crystal; symmetry; theory; result
WFr2OCl5; I4mm; TASK; D(E) averaged from about 0.2 eV below to about 0.2 eV above E_F 0.551 states/eV per atom
ZnSrBaSi; R3m; HSE06; "D(E) averaged from about 0.2 eV below to about 0.2 eV above E_F 0.333 states/eV per atom; mean magnitude of the group velocity on the Fermi surface 2.655 10⁵ m/s"